Calculated properties

[r²SCAN] Hf5Si3 (P6_3/mcm, hexagonal): work of adhesion to Cu(111) by r2SCAN = 2.99 J/m²
[r²SCAN] ScZrN2 (P4/mmm): work of adhesion to Cu(111) by r2SCAN = 1.61 J/m², wetting ratio with Cu(111) by r2SCAN = 0.51
[r²SCAN] WTi (Cmmm, orthorhombic), partner: Cu(111), face: (0 1 0): work of adhesion to Cu(111) by r2SCAN = 3.53 J/m², wetting ratio with Cu(111) by r2SCAN = 1.127, energy of the interface with Cu(111) by r2SCAN = 0.58 J/m²